DFT results

compound  space group  system  functional  remark  result
Sn₃C  P3m1, no. 156  -  vdW-DF-C09  -  volume 23.8 Å³/atom
Mg₂SO  P4/mmm, no. 123  +1% biaxial strain in the (001) plane  DFT-PBEsol  -  lattice constant a 3.435 Å; lattice constant c 4.732 Å; density 2.874 g/cm³; mean distance to the nearest neighbour 2.366 Å; shortest distance from S to its first shell of neighbours 2.366 Å; longest distance from S to its first shell of neighbours 2.429 Å
CsLuF₄  R-3m, no. 166  -  DFT-PBEsol  doubtful  mean distance to the nearest neighbour 2.284 Å; lattice constant a 3.920 Å
CdF₂  -  2D slab  DFT-PBEsol  -  electron affinity 4.94 eV
Pt₂Hg₂O₇  Fd-3m, no. 227  -1% uniaxial strain along [001]  DFT-PBE  -  volume 12.5 Å³/atom
Ni4HgGe  P-6m2  -  WC  -  volume 12.6 Å³/atom
CuFeSeTe  Pmm2, no. 25  on the lattice of MnFeSeTe  rev-vdW-DF2  -  net magnetic moment 0.65 μB/atom
ScSbGe₂Te₂  P4mm, no. 99  -  DFT-PBEsol  -  density of states within about 0.2 eV of the Fermi level 0.478 states/eV per atom
Cu₂CdSnO₄  P-3m1, no. 164  at 16 GPa  DFT-PBEsol  -  spin polarisation near the Fermi level -26.75 %; largest spin moment on one atom 0.152 μB
SnSSe  -  2D slab  DFT-PBE  -  mean electron effective mass 0.35 m_e
Ca₂AsH  P4/mmm, no. 123  -  DFT-PBEsol  -  lowest optical phonon at the zone centre (negative if imaginary) 50.62 cm⁻¹
Na₂MnSiO₄  Pmn2₁, no. 31  -  DFT-r2SCAN  -  net magnetic moment 0.62 μB/atom
CdInAlO4  R3m  -1% uniaxial strain along [11-20]  PBEsol+D3  doubtful: the differences between the cells may be largely numerical noise or rounding  mean electron effective mass 0.21 m_e
GeSc₂SeTe₃  Imm2, no. 44  +1.5% biaxial strain in the (100) plane  DFT-PBE  -  calculated smallest direct gap 0.491 eV
cubic BaTiO₃  -  +2% uniaxial strain along [111], other dimensions held  rigid-ion Morse (force field)  -  energy relative to the unstrained cell 5.200 meV/atom; uniaxial stress, positive in tension 6.393 GPa
InAlSb₂  P3m1, no. 156  -  DFT-PBEsol  -  mean electron effective mass 0.04 m_e